bismuth vanadate (Cmmm) was studied in DFT-PBEsol (remark: doubtful), where its density of states within about 0.2 eV of the Fermi level equals 0.097 states/eV per atom.